First-principles data

1. NaBaZr2F11 (I41/a): r2SCAN meta-GGA size of the Ba NMR quadrupolar coupling C_Q 33.7 MHz, highest NQR transition frequency for Ba 19.3 MHz, zz component of the Zr electric-field-gradient tensor in its principal axis system 8.17 ×10²¹ V/m², EFG asymmetry (Zr) 0.33, size of the Zr NMR quadrupolar coupling C_Q 34.8 MHz, highest NQR transition frequency for Zr 10.2 MHz
2. NdCrAsO (P4/nmm): r2SCAN meta-GGA size of the As NMR quadrupolar coupling C_Q 14.7 MHz, highest NQR transition frequency for As 7.35 MHz, zz component of the O electric-field-gradient tensor in its principal axis system 1.13 ×10²¹ V/m², EFG asymmetry (O) 0.00, size of the O NMR quadrupolar coupling C_Q 0.698 MHz, highest NQR transition frequency for O 0.210 MHz
3. La3Co3Sn (P63/m): r2SCAN meta-GGA size of the Co NMR quadrupolar coupling C_Q 44.1 MHz, highest NQR transition frequency for Co 9.45 MHz, zz component of the Sn electric-field-gradient tensor in its principal axis system 18.9 ×10²¹ V/m², EFG asymmetry (Sn) 0.04
4. SrLaCuTe3 (Pnma): r²SCAN+rVV10 size of the La NMR quadrupolar coupling C_Q 6.81 MHz, highest NQR transition frequency for La 1.39 MHz, zz component of the Cu electric-field-gradient tensor in its principal axis system -0.89 ×10²¹ V/m², EFG asymmetry (Cu) 0.25, size of the Cu NMR quadrupolar coupling C_Q 4.71 MHz, highest NQR transition frequency for Cu 2.38 MHz
5. Rb3AlAs2 (Ibam): r²SCAN+rVV10 size of the As NMR quadrupolar coupling C_Q 74.8 MHz, highest NQR transition frequency for As 37.4 MHz
6. KCaSbS4 (P21/m): r²SCAN+rVV10 size of the Ca NMR quadrupolar coupling C_Q 1.86 MHz, highest NQR transition frequency for Ca 0.367 MHz, zz component of the Sb electric-field-gradient tensor in its principal axis system -2.58 ×10²¹ V/m², EFG asymmetry (Sb) 0.69, size of the Sb NMR quadrupolar coupling C_Q 33.9 MHz, highest NQR transition frequency for Sb 9.44 MHz
7. Na2BeGeTe4 (I-4): r²SCAN+rVV10 size of the Ge NMR quadrupolar coupling C_Q 9.50 MHz, highest NQR transition frequency for Ge 1.58 MHz, zz component of the Te electric-field-gradient tensor in its principal axis system 51.9 ×10²¹ V/m², EFG asymmetry (Te) 0.38
8. Sr5In2Ge (I4/mcm): r2SCAN meta-GGA size of the Ge NMR quadrupolar coupling C_Q 6.74 MHz, highest NQR transition frequency for Ge 1.12 MHz
9. BaZn2Hf2O7 (I4/mmm): r2SCAN meta-GGA size of the Zn NMR quadrupolar coupling C_Q 11.0 MHz, highest NQR transition frequency for Zn 3.31 MHz, zz component of the Hf electric-field-gradient tensor in its principal axis system 3.36 ×10²¹ V/m², EFG asymmetry (Hf) 0.02, size of the Hf NMR quadrupolar coupling C_Q 274 MHz, highest NQR transition frequency for Hf 58.7 MHz
10. Sr6Bi2AsI3 (C2/m): r²SCAN+rVV10 size of the As NMR quadrupolar coupling C_Q 29.3 MHz, highest NQR transition frequency for As 14.6 MHz
11. CsBa2NpI8 (P2/m): r²SCAN+U size of the Ba NMR quadrupolar coupling C_Q 25.7 MHz, highest NQR transition frequency for Ba 13.4 MHz
12. NaMoO3(IO3) (P2_1): r2SCAN meta-GGA size of the Mo NMR quadrupolar coupling C_Q 3.48 MHz, highest NQR transition frequency for Mo 0.952 MHz, zz component of the I electric-field-gradient tensor in its principal axis system -54.2 ×10²¹ V/m², EFG asymmetry (I) 0.21, size of the I NMR quadrupolar coupling C_Q 902 MHz, highest NQR transition frequency for I 268 MHz